GaBP2 (space group R3m); MACE-MPA-0 (machine-learned potential) (remark: without LO-TO splitting); highest-frequency Γ mode without LO–TO splitting 550 cm⁻¹
fluorite CaF₂, uniaxial [110] strain of +0.75%; PET-OMAD-S (machine-learned potential); E_strained − E_unstrained 0.247 meV/atom; longitudinal stress in uniaxial tension (+) or compression (−) 0.772 GPa
HfNb (space group #11), with the lattice vectors of TaNb; DFT-r2SCAN; density of states N(E) averaged over approximately EF ± 0.2 eV 1.230 states/eV per atom; ⟨vF⟩ 3.499 10⁵ m/s
GaBCO (space group P3m1), at 10 GPa; DFT-PBE; calculated E_gap 0.0 eV